With revPBE, we obtain for TaWSi₂C₄ (P3m1) a density of states within about 0.4 eV of the Fermi energy of 0.370 states/eV per atom.
Calculations on ordered Sn₀.₂₅Ge₀.₇₅ (P3m1) with LDA yield a density of states within about 0.4 eV of the Fermi energy of 0.103 states/eV per atom.
With r2SCAN, we obtain for SnSi2 (Cm) (remark: doubtful) a density of states within about 0.4 eV of the Fermi energy of 0.062 states/eV per atom.
With r2SCAN, we obtain for In on a lattice site (InMo) in molybdenum (Mo) (1 out of 32) a density of states within about 0.4 eV of the Fermi energy of 0.562 states/eV per atom.
With r2SCAN, we obtain for a Ga-on-Si substitution (GaSi) (site 2 of 4) in titanium platinum silicide (TiPt₃Si₄) (Pm) (1 out of 16) a density of states within about 0.4 eV of the Fermi energy of 0.429 states/eV per atom.
Calculations on Cd substituting for Ag (next to 9 Ag and 3 Sn) in Ag2AuSn (P3m1) (5.56% Cd) with PBEsol yield a density of states within about 0.4 eV of the Fermi energy of 0.352 states/eV per atom.
Calculations on the (101̄0) surface of tungsten mononitride (WN) (P6₃mc) (5.1 Å slab) with PBE yield a density of states within about 0.4 eV of the Fermi energy of 0.805 states/eV per atom.
With r2SCAN, we obtain for InAlNSb (R3m) (remark: doubtful) a density of states within about 0.4 eV of the Fermi energy of 0.199 states/eV per atom.
Calculations on neutral He at an interstitial site (Heᵢ) in ordered NbW₀.₅Mo₀.₅Se₄ (Pmm2) (24-site supercell) with r2SCAN+D3(BJ) yield a density of states within about 0.4 eV of the Fermi energy of 0.407 states/eV per atom.
Calculations on a neutral vacant Si site (Va_Si) (site 3 of 7) in VW₄Ge₃Si₇ (Cm) (30-site supercell) with PBEsol yield a density of states within about 0.4 eV of the Fermi energy of 0.391 states/eV per atom.
Calculations on Mn on a lattice site (MnIr) in hcp iridium (6.25% Mn doping) with PW91 yield a density of states within about 0.4 eV of the Fermi energy of 1.195 states/eV per atom, a spin polarisation near the Fermi level of 5.72 %, a net spin magnetization integrated over the cell of 2.309 μB and a maximum local spin moment of 2.878 μB.
Calculations on S substituting for P in WP (P-6m2) (12.5% S) with PBEsol yield a density of states within about 0.4 eV of the Fermi energy of 0.392 states/eV per atom.
With PBEsol, we obtain for a neutral V vacancy in HfVO4 (Cmmm) (24-atom cell) a density of states within about 0.4 eV of the Fermi energy of 0.228 states/eV per atom, a net spin magnetization integrated over the cell of 0.001 μB and a maximum local spin moment of 0.000 μB.
With PBE, we obtain for a N-on-O substitution (NO) in rutile-type rhodium dioxide (1 out of 16) a density of states within about 0.4 eV of the Fermi energy of 0.555 states/eV per atom.
Calculations on intermetallic Pt₃Sn (R3̄m) with PBEsol yield a density of states within about 0.4 eV of the Fermi energy of 0.313 states/eV per atom.
With r2SCAN, we obtain for intermetallic Pd₂In₂Bi (P3m1) a density of states within about 0.4 eV of the Fermi energy of 0.404 states/eV per atom.
With optB88-vdW, we obtain for NbSiC₂ (P3m1) a density of states within about 0.4 eV of the Fermi energy of 0.363 states/eV per atom.
With LDA, we obtain for a neutral vacant Ge site (VGe) (site 2 of 2) in Si₂CGe (R3m) (32-site supercell) (remark: doubtful: the average over energy may be far from the value at the Fermi level itself, and can even change the other way) a density of states within about 0.4 eV of the Fermi energy of 0.172 states/eV per atom.
With r2SCAN, we obtain for a neutral vacant La site (VLa) in lanthanum rhodium boride (LaRh₃B₂) (P6/mmm) (36-site supercell) a density of states within about 0.4 eV of the Fermi energy of 0.398 states/eV per atom.
With PBE+D3(BJ), we obtain for a Bi-on-Se substitution (BiSe) (next to 2 Ti and 1 Zr) in ordered Zr₀.₅Ti₀.₅Se₂ (P2/m) (-1.5% equibiaxial strain parallel to (100), Bi doping level 6.25%) a density of states within about 0.4 eV of the Fermi energy of 0.430 states/eV per atom.
Calculations on lithium antimonide (LiSb) (P4/mmm) with PBEsol (remark: doubtful) yield a density of states within about 0.4 eV of the Fermi energy of 0.337 states/eV per atom.
Calculations on a H-on-N substitution (HN) in TaNbCN (P3m1) (25% H doping) with PBE yield a density of states within about 0.4 eV of the Fermi energy of 0.441 states/eV per atom.
Calculations on C15 ZrW₂ with revPBE yield a density of states within about 0.4 eV of the Fermi energy of 0.489 states/eV per atom.
Calculations on Ta2Si (I4/mcm) with r2SCAN+rVV10 yield a density of states within about 0.4 eV of the Fermi energy of 0.539 states/eV per atom.
Calculations on an As-on-Si substitution (AsSi) in B31 nickel monosilicide (1 out of 16) with PBE yield a density of states within about 0.4 eV of the Fermi energy of 0.313 states/eV per atom.
With r2SCAN, we obtain for an Al-on-Sn substitution (AlSn) (12-fold site) in Remeika phase Ca₃Rh₄Sn₁₃ (1 out of 26) a density of states within about 0.4 eV of the Fermi energy of 0.364 states/eV per atom.
Calculations on intermetallic Li₃Mg₃Ag₂ (Amm2) with LDA yield a density of states within about 0.4 eV of the Fermi energy of 0.349 states/eV per atom.
With LAK, we obtain for intermetallic LiRhAl₂ (Fm3̄m) a density of states within about 0.4 eV of the Fermi energy of 0.356 states/eV per atom.
With r2SCAN, we obtain for a neutral vacant Ti site (VTi) in titanium tantalum silicide (TiTaSi₄) (Amm2) (30-site supercell) a density of states within about 0.4 eV of the Fermi energy of 0.299 states/eV per atom.
With PBEsol, we obtain for a Cd-on-Cu substitution (CdCu) (site 1 of 2) in permingeatite (Cu₃SbSe₄) (8.33% Cd doping) (remark: doubtful: the average over energy may be far from the value at the Fermi level itself, and can even change the other way) a density of states within about 0.4 eV of the Fermi energy of 0.416 states/eV per atom.
Calculations on WMoCo6 (P-6m2) with SCAN yield a density of states within about 0.4 eV of the Fermi energy of 0.652 states/eV per atom, a spin polarisation near the Fermi level of 5.00 % and a maximum local spin moment of 0.859 μB.
Calculations on a neutral Si-on-Ge antisite defect (SiGe) in ordered Ge₀.₁₂₅Si₀.₈₇₅ (R3) (32-site supercell) with r2SCAN yield a density of states within about 0.4 eV of the Fermi energy of 0.091 states/eV per atom.